Calculated properties

## isolated system of one neutral oxygen atom and one neutral ruthenium atom, lowest electronic state found, unrestricted calculation
scalar-relativistic r²SCAN results
net number of unpaired electrons at 0.15 Å: 2
net number of unpaired electrons at 0.2 Å: 2
net number of unpaired electrons at 0.25 Å: 2
net number of unpaired electrons at 0.3 Å: 2
net number of unpaired electrons at 0.35 Å: 2
net number of unpaired electrons at 0.4 Å: 2

## antipolar orthorhombic (Pbca) Hf0.5Zr0.5O2 co-doped with 6.25 cat.% Ca and 12.5 cat.% Nb, 0 GPa, Hf13Zr13Nb4Ca2O64 quasirandom supercell, single configuration
HSE06 on r²SCAN+rVV10 geometries results
remark: not checked against measurements
calculated band-gap energy (counting any defect levels): 4.19 eV

## low-density amorphous InGaZnO4 (4.75 g/cm³), O atom (bonded to 1 In, 2 Ga and 1 Zn at 1.89 to 2.34 Å), quenched, defect-free, sample ID 8
r²SCAN with semicore states results
remark: such values missed their lab check; a learned potential made the glass
C_Q(¹⁷O): 4.03 MHz

## formation of [Fe(C3H11N2)(OH)(H2O)4]³⁺ from [Fe(H2O)6]³⁺ and C3H10N2 in water with loss of H2O, ligand, in any protonation state: 1,3-diaminopropane
ωB97M-V/C-PCM//B3LYP-D4 with no outer waters results
remark: the same calculation in ωB97M-V/SMD missed its lab check
log10 of the complex formation constant at 25 °C: 25.6

## SiH(ads) on tetragonal MoSi2(112), Si termination, slab cell with a surface area of 1.24 nm²
r²SCAN+rVV10//rev-vdW-DF2 results
remark: not checked against measurements; may be far too high, as forms that rebuild the surface were set aside
average formation energy per adsorbate with respect to SiH4 and H2 gases, 4.8 adsorbates/nm²: -0.32 eV

## reaction AlCpI* → Al(Cp)* + I* on Al/Co-terminated CoAl(110)
RPBE//rev-vdW-DF2 results
remark: close to its periodic image, so may depend on the cell's size; an earlier saddle may be higher
reaction barrier measured from the adsorbed reactant: 0.68 eV

## otherwise clean AlN(10-10) surface, reaction C2H5* + H* → C2H6(g) (recombinative desorption) at two bonded surface atoms (Al-C2H5 and N-H), in-plane supercell area 1.23 nm²
RPBE//r²SCAN+rVV10 results
remark: r2SCAN+rVV10 missed its lab check on barriers
reaction barrier: 1.78 eV
reverse barrier from the adsorbed products: 0.80 eV

## BH2Br on the (321) surface of molybdenum
detailed balance with unit sticking on rev-vdW-DF2 results
remark: this method missed its lab check on binding energies; some starts fell apart, so it may be short-lived
log10 k_des (s⁻¹) at 200 °C: -14.1
log10 k_des (s⁻¹) at 300 °C: -8.7
log10 k_des (s⁻¹) at 400 °C: -4.9

## β-Si3N4, Bi_Si defect, lowest-energy configuration for each charge state
DFT-r2SCAN results
remark: the supercell may bias an open shell's anisotropy; not checked against measurements
strain derivative of the defect formation energy, dE_f/dε, for biaxial tension in the (001) plane, q = -2, E_F at the VBM: -424 meV/%
rate of change of the formation energy with uniaxial-stress tensile strain along [100], q = -2, Fermi energy at the valence band edge, lowest value over orientations: -275 meV/%
max ∂E_form/∂ε for [100] uniaxial stress, tension positive, maximum taken over orientations, charge state q = -2, ε_F = VBM: -4 meV/%

## the (-312) twin boundary in β-Ga2O3
DFT-r2SCAN results
remark: not checked against measurements
ideal work of cleavage of the bulk crystal on the GB planes: 3.25 J/m^2

## Pt5SnP [P4/mmm], r2SCAN structure
DFT-PBEsol results
remark: the lattice has imaginary phonons at 295 K in one or more functionals
ρ₀λ product along a (constant mean free path approximation): 20.1 ×10⁻¹⁶ Ω m²
ρλ along the c axis at constant λ: 13.8 ×10⁻¹⁶ Ω m²
ρλ product (constant mean free path, from the direction-averaged conductivity): 17.5 ×10⁻¹⁶ Ω m²

## intralayer interstitial Ni in free-standing monolayer WS2 (2H phase)
DFT-HSE06 results
remark: the same atoms are lower as another defect; such sites, shapes and spins missed their lab check
total magnetic moment (spin only) in charge state +1: 1 Bohr magnetons
d_min(Ni–W) in charge state +1: 2.01 Å
Bader (QTAIM) charge of the Ni atom, q = +1: -0.11 e
total magnetic moment (spin only) in charge state 0: 0.0 Bohr magnetons
d_min(Ni–W) in charge state 0: 2.01 Å
Bader (QTAIM) charge of the Ni atom, q = 0: -0.12 e